DFT results

According to r²SCAN+D3(BJ), Zn2SiGeSe6 (R3) (-1.5% uniaxial strain along [0001]) has an elastic strain energy of 0.587 meV per atom and a stress along the uniaxial loading direction (positive for tension) of -0.588 GPa. At the WC level, BeZnSe2 (P3m1) (-4.5% uniaxial strain along [0001]) shows an elastic strain energy of 18.42 meV per atom and a stress along the uniaxial loading direction (positive for tension) of -6.459 GPa. At the r²SCAN level, LT-ZrMo2O8 (+1.6% biaxial strain in the (001) plane) shows an elastic strain energy of 2.996 meV per atom and a mean in-plane stress (negative in compression) of 1.553 GPa. According to PET-OMat-S (machine-learned potential), ScGaAlN3 (Imm2) (+1.5% uniaxial strain along [010]) has an elastic strain energy of 1.636 meV per atom and a stress along the uniaxial loading direction (positive for tension) of 3.457 GPa. At the PBEsol level, chalcopyrite CuBSe2 (I-42d) (+1% biaxial strain in the (001) plane) shows an elastic strain energy of 1.446 meV per atom and a mean in-plane stress (negative in compression) of 1.380 GPa. According to PET-MAD-S 1.6 (machine-learned potential), InGa3As3N (Pm) (+3.6% uniaxial strain along [001]) has an elastic strain energy of 9.376 meV per atom and a stress along the uniaxial loading direction (positive for tension) of 4.016 GPa. According to TM, KMg4SbBi2 (P4/mmm) (+2.4% uniaxial strain along [001], other dimensions held) has an elastic strain energy of 2.058 meV per atom and a stress along the uniaxial loading direction (positive for tension) of 0.921 GPa. At the SevenNet-l3i5+D3(BJ) (machine-learned potential) level, CdHgSeTe (R3m) (+3% biaxial strain in the (0001) plane, other dimensions held) shows an elastic strain energy of 16.58 meV per atom and a mean in-plane stress (negative in compression) of 2.603 GPa. According to r²SCAN+D3(BJ)-ATM, InGa4P3Sb2 (R3m) (-1.5% biaxial strain in the (0001) plane) has an elastic strain energy of 5.316 meV per atom and a mean in-plane stress (negative in compression) of -2.384 GPa. At the PET-OMat-S+D3(BJ) (machine-learned potential) level, GaS (R-3m) (+2.25% shear strain between [1-100] and [0001]) shows an elastic strain energy of 0.351 meV per atom and a shear stress of 0.212 GPa. At the GFN1-xTB (tight binding) level, Sn3Si7 (I-4m2) (-3% uniaxial strain along [110]) shows an elastic strain energy of 4.543 meV per atom and a stress along the uniaxial loading direction (positive for tension) of -1.744 GPa. According to HSE06, CsKIn2Pb2 (P4mm) (+2.25% shear strain between [100] and [001]) has an elastic strain energy of 0.197 meV per atom and a shear stress of 0.102 GPa. According to PBEsol, Hg3ZnS2Te2 (Pmm2) (-1.2% biaxial strain in the (001) plane) has an elastic strain energy of 1.242 meV per atom and a mean in-plane stress (negative in compression) of -0.597 GPa. At the PBEsol level, Ga3AlPAs3 (R3m) (-2.4% biaxial strain in the (11-20) plane) shows an elastic strain energy of 12.81 meV per atom and a mean in-plane stress (negative in compression) of -3.947 GPa. At the LDA level, SnGeO2 (P4mm) (-4.5% biaxial strain in the (001) plane, other dimensions held) shows an elastic strain energy of 48.87 meV per atom and a mean in-plane stress (negative in compression) of -13.22 GPa. According to MS-B86bl, Mn3ZnC (Pm-3m) (+2.4% biaxial strain in the (110) plane) (remark: doubtful) has an elastic strain energy of 9.759 meV per atom. At the r²SCAN+D3(BJ) level, TeAsCl (P63mc) (-2.4% uniaxial strain along [1-100]) shows an elastic strain energy of 3.350 meV per atom and a stress along the uniaxial loading direction (positive for tension) of -1.674 GPa. According to HSE06, alpha′-Ag3In (Pm-3m) (+5.4% shear strain between [110] and [001]) (remark: doubtful) has an elastic strain energy of 8.651 meV per atom. At the PET-MAD-S 1.6+D3(BJ) (machine-learned potential) level, Ga4TeS3 (P3m1) (-1.5% biaxial strain in the (0001) plane) shows an elastic strain energy of 4.061 meV per atom and a mean in-plane stress (negative in compression) of -1.908 GPa. According to MACE-MPA-0 (machine-learned potential), CdSbP (C2) (+1.5% uniaxial strain along [100], other dimensions held) has an elastic strain energy of 0.977 meV per atom and a stress along the uniaxial loading direction (positive for tension) of 0.742 GPa. At the TM level, SrCu2O2 (I41/amd) (-2% uniaxial strain along [001]) shows an elastic strain energy of 2.861 meV per atom and a stress along the uniaxial loading direction (positive for tension) of -3.192 GPa. At the SevenNet-l3i5+D3(BJ) (machine-learned potential) level, AgBiOSe (P4/nmm) (-1.5% biaxial strain in the (110) plane) shows an elastic strain energy of 3.502 meV per atom and a mean in-plane stress (negative in compression) of -2.041 GPa. At the r²SCAN level, Sr2OPo (P4/nmm) (+3% shear strain between [001] and [110]) shows an elastic strain energy of 1.243 meV per atom and a shear stress of 0.471 GPa. At the GFN1-xTB (tight binding) level, InGaAl3P5 (Imm2) (-0.5% biaxial strain in the (001) plane) shows an elastic strain energy of 0.337 meV per atom and a mean in-plane stress (negative in compression) of -0.482 GPa.